First-principles data

compound & system & theory & remark & result \\
\hline
α-cristobalite SiO$_{2}$(101) slab bearing 4.9 single silanols (≡Si-OH) per square nanometer of surface & band of the Si-O stretch of OH bonded to Si (mixed with the bend of OH bonded to Si; motion of the slab's own bonds; 5 modes per cell) at the reacting site before the step O-H* + Ir(EtCp)(cod) → O-Ir(cod)* + EtCpH (cod = 1,5-cyclooctadiene), 1.6 nm² surface cell & DFT (PBEsol) & such values missed their lab check in r2SCAN+rVV10 & intensity-weighted mean harmonic frequency 905 1/cm \\
pristine Ru(0001) slab & gain peak (mostly the C-H stretch of CH3 bonded to Ru and Si; the lower in wavenumber of 2 such) in the infrared difference spectrum (after less before, reacting groups only, field normal to the surface, 20 cm-1 line width) of the step SiHMe3 → SiMe3* + H*, 1.0 nm² surface cell & r2SCAN+rVV10 & such values missed their lab check in r2SCAN+rVV10; the product may have lower forms & harm. freq. 2608 1/cm \\
Si(100)-(2×1), with one H on each dimer atom & gain peak (mostly the Si-H stretch of SiH bonded to three Si; the higher in wavenumber of 2 such) in the infrared difference spectrum (after less before, reacting groups only, field normal to the surface, 20 cm-1 line width) of the step Si-H* + CoCp2 → Si-C5H5* + CoH(C5H5), 1.2 nm² cell & r2SCAN+rVV10 & the product may have lower forms & harm. freq. 2198 1/cm \\
pristine Mo(110) slab & band of the up-and-down vibration of H bonded to three Mo (mixed with the in-plane vibration of H bonded to three Mo; one mode per cell) at the reacting site after the step H2O → OH* + H* (H2O dissociates at a bond to H), 1.1 nm² surface cell & rev-vdW-DF2 & such values missed their lab check in r2SCAN+rVV10; the product may have lower forms & harm. freq. 1235 1/cm \\
β-Si$_{3}$N$_{4}$(0001) covered with NH$_{2}$ (6.0 nm⁻²) and NH (6.0 nm⁻²) & band of the rock of NH2 bonded to Si (mixed with the Si-N stretch of NH2 bonded to Si; the higher in wavenumber of 2 such; 4 modes per cell) at the reacting site after the step N-MoF5* + NH3 → N-MoF4(NH2)* + HF (earlier: MoF6 binds at N-H and loses F as HF; one surface proton had also moved), 1.5 nm² surface cell & rev-vdW-DF2 & such values missed their lab check in r2SCAN+rVV10; the product may have lower forms; less sure, as it couples to atoms that were held & intensity-weighted mean harmonic frequency 867 1/cm \\